{"compound": "SnS2", "system": "2D sheet, uniaxial ε = +4% along the shortest lattice translation", "method": "MACE-MPA-0 (machine-learned potential)", "remark": "without LO-TO splitting", "highest zone-center phonon frequency [cm⁻¹]": 311}
{"compound": "cubic SnCu2Ag", "space_group": "No. 216", "method": "PET-OMAD-S (machine-learned potential)", "remark": "without LO-TO splitting", "highest zone-center phonon frequency [cm⁻¹]": 163}